Calculations on SrPbF4 [P4/nmm] (using the BaPbF4 cell parameters) with optB88-vdW yield a mean electron mass of 0.66 electron masses.

Calculations on a 2D sheet of WTe2 with DFT (PBEsol) yield an ionization potential of 3.98 eV.

With MACE-MPA-0 (machine-learned potential), we obtain for YScGaN3 [P3m1] a shear modulus (Hill average) of 77.56 GPa, a Young's modulus (Hill average) of 202.1 GPa, an elastic constant C11 of 306.9 GPa, an elastic constant C12 of 122.7 GPa, an elastic constant C13 of 85.04 GPa and an elastic constant C33 of 339.7 GPa.

Calculations on Zr2NbCN2 [Imm2] with PET-MAD-S 1.6 (machine-learned potential) yield an energy of formation of -1.48 eV per atom.

Calculations on Al4PAs3 [Pmm2] ((001)-plane biaxial strain: +1.5%) with GFN1-xTB (tight binding) yield an energy relative to the unstrained cell of 2.431 meV/atom and a mean in-plane stress, positive in tension of 1.174 GPa.

With DFT-LDA, we obtain for Ga3P2As [P3m1] an energy of formation of -0.38 eV per atom.

Calculations on K2Si2O5 [I41/a] with PBE+D3 (remark: doubtful) yield a hole mass (harmonic mean over directions) of 5.491 m_e.

With PBE+U, we obtain for CsLiMnO3 [Cmcm] an energy of formation of -1.90 eV per atom.